Computed values

cubic perovskite cesium lead fluoride
functional: DFT-HSE06
computed minimum direct band gap: 3.71 eV

tetragonal Ca2Ru3CuGe4 [No. 115]
functional: anisotropic Eliashberg theory in PBEsol
Tc (aniso. Eliashberg): 0.2 K

orthorhombic TlBi2O4Br [No. 38]
functional: r2SCANh
ΔHf: -1.0 eV atom⁻¹

γ-MnO(OH) [P21/c]
functional: DFT-r2SCAN
net magnetic moment μ: 0.0 μB/atom

hexagonal CoPt [No. 194]
functional: DFT-PBE
net magnetic moment μ: 1.1 μB/atom
measured: CoPt (CuAu type, P4/mmm): saturation moment per atom 1 μB (0 K, ordered state)

tetragonal VNi2Be [No. 123]
functional: DFT-r2SCAN
ΔHf: -0.3 eV atom⁻¹

hexagonal Hf2V3Al [No. 194]
functional: DFT-PBE
ΔHf: -0.1 eV atom⁻¹

trigonal Li5Ga [No. 164]
functional: DFT-PBE
computed electronic band gap: 0.0 eV

hexagonal Rb2LiWBr6 [No. 187]
functional: DFT-r2SCAN
net magnetic moment μ: 0.0 μB/atom

DyMnC2 [Amm2], double counting: fixed, kelvin: 600
functional: PBEsol+DMFT at 600 K with a fixed double counting
remark: 4f levels left out
minimum of the magnetic-ion character at the VBM and at the CBM (DMFT, 0 if gapless or if the gap is set by a wide band): 0.0 %

trigonal ordered NaI0.5Cl0.5 [No. 156]
functional: DFT-r2SCAN
atomic volume: 28 Å³ per atom

La2MnTiO6 [P21/c]
functional: DFT-r2SCAN
computed electronic band gap: 1.5 eV